Computed values

formula; symmetry; method; electronic permittivity in r2SCAN
CdBF4; C2/m; r2SCAN, on the structure from r2SCAN; 2.42
rhombohedral TiK2As2O6; R-3m; r2SCAN, on the structure from r2SCAN; 4.02
orthorhombic SbAsO3; Pbca; r2SCAN, on the structure from r2SCAN+rVV10; 4.28
monoclinic CdBiO2I; P21/m; r2SCAN, on the structure from HSE06; 4.85
rhombohedral ZrSrN2; R-3m; r2SCAN, on the structure from r2SCAN+rVV10; 9.11
tetragonal BeAs2; I4122; r2SCAN, on the structure from r2SCAN+rVV10; 15.29
hexagonal SrBi2O7B2; P63; r2SCAN, on the structure from r2SCAN; 4.28
monoclinic BiPb3LiO5; Cm; r2SCAN, on the structure from HSE06; 4.36
orthorhombic CdAsP; I212121; r2SCAN, on the structure from HSE06; 10.96
tetragonal ZnCdLi2Sb2; P-4m2; r2SCAN, on the structure from r2SCAN+rVV10; 15.22
orthorhombic Nb2BiNaO7; P212121; r2SCAN, on the structure from HSE06; 4.23
rhombohedral ThCaSbAs; R3m; r2SCAN, on the structure from HSE06; 13.52